{"formula": "amorphous In-Ga-Zn oxide (In:Ga:Zn = 2:1:3)", "case": "O atom (bonded to 1 In, 1 Ga and 2 Zn at 1.84 to 2.22 Å), defect-free, quenched sample 6", "xc": "LAK on r2SCAN geometries", "remark": "such values missed their lab check; a learned potential made the glass", "nuclear quadrupole coupling constant C_Q of ¹⁷O [MHz]": -2.31}
{"formula": "amorphous gallium zinc oxide with an atomic Ga:Zn ratio of 1:5", "case": "O atom (bonded to 2 Ga and 1 Zn; 2.99 Å from the defect) at an O vacancy (charge +2; the missing O was bonded to 2 Ga and 1 Zn; nearest metals Zn at 2.3 Å, Ga at 2.9 Å, Ga at 2.9 Å, Zn at 3.0 Å and Zn at 3.2 Å)", "xc": "LAK on r2SCAN geometries", "remark": "such values missed their lab check; a learned potential made the glass; includes a lasting rearrangement of the glass", "nuclear quadrupole coupling constant C_Q of ¹⁷O [MHz]": 4.61}
{"formula": "amorphous In-Ga-Zn-O (In:Ga:Zn = 3:1:1)", "case": "O atom (of a hydroxyl; neighbours In at 2.12 Å (which has 6 O), In at 2.25 Å (5 O), In at 2.61 Å (6 O); H at 0.978 Å; 0.98 Å from the defect) at an O vacancy holding two H (charge +2; as one H on metal and a hydroxyl; the missing O was bonded to 1 In and 2 Ga; nearest metals Ga at 1.9 Å, Ga at 2.2 Å, In at 2.8 Å, In at 3.4 Å and In at 3.5 Å)", "xc": "r2SCAN meta-GGA", "remark": "such values missed their lab check; a learned potential made the glass", "nuclear quadrupole coupling constant C_Q of ¹⁷O [MHz]": -5.19, "quadrupolar asymmetry parameter ηQ": 0.33}
{"formula": "amorphous In-Ga-Zn-O (In:Ga:Zn = 1:3:6)", "case": "O atom (bonded to 1 In, 1 Ga and 1 Zn; 3.81 Å from the defect) at an O vacancy (charge 0; the missing O was bonded to 3 In and 1 Zn; nearest metals In at 2.0 Å, Zn at 2.4 Å, In at 2.5 Å, In at 2.5 Å and In at 3.0 Å)", "xc": "LAK on r2SCAN geometries", "remark": "such values missed their lab check; a learned potential made the glass; it may ionize in a larger cell", "nuclear quadrupole coupling constant C_Q of ¹⁷O [MHz]": 4.14}
{"formula": "amorphous In-Ga-Zn oxide (In:Ga:Zn = 1:2:1)", "case": "O atom (bonded to 2 Ga and 1 Zn; 3.37 Å from the defect) at interstitial H (charge -1; as H on metal; nearest metals Ga at 1.5 Å, Zn at 2.3 Å, Ga at 3.1 Å, Ga at 3.2 Å and Ga at 3.2 Å)", "xc": "HSE06 on r2SCAN geometries", "remark": "such values missed their lab check; a learned potential made the glass; usually not the lowest form at this charge", "nuclear quadrupole coupling constant C_Q of ¹⁷O [MHz]": -3.64}
{"formula": "amorphous indium zinc oxide with an atomic In:Zn ratio of 1:3", "case": "O atom (bonded to 1 In and 3 Zn at 2.02 to 2.17 Å), defect-free, quenched sample 6", "xc": "LAK on r2SCAN geometries", "remark": "such values missed their lab check; a learned potential made the glass", "nuclear quadrupole coupling constant C_Q of ¹⁷O [MHz]": 3.10}
{"formula": "amorphous In-Ga-Zn-O (In:Ga:Zn = 5:1:3)", "case": "O atom (bonded to 1 In, 1 Ga and 2 Zn; 3.64 Å from the defect) at an O vacancy holding one H (charge +1; as H on metal; the missing O was bonded to 3 In and 1 Zn; nearest metals Zn at 1.9 Å, In at 2.1 Å, In at 2.2 Å, In at 2.8 Å and Zn at 3.0 Å)", "xc": "LAK on r2SCAN geometries", "remark": "such values missed their lab check; a learned potential made the glass", "nuclear quadrupole coupling constant C_Q of ¹⁷O [MHz]": 2.14}
{"formula": "amorphous gallium zinc oxide with an atomic Ga:Zn ratio of 1:1", "case": "O atom (bonded to 1 Ga and 2 Zn; 3.34 Å from the defect) (the higher in coupling of 2 such) at an O vacancy (charge 0; the missing O was bonded to 1 Ga and 3 Zn; nearest metals Zn at 1.5 Å, Zn at 1.6 Å, Zn at 1.9 Å, Ga at 1.9 Å and Zn at 3.7 Å)", "xc": "LAK on r2SCAN geometries", "remark": "such values missed their lab check; a learned potential made the glass", "nuclear quadrupole coupling constant C_Q of ¹⁷O [MHz]": 5.00}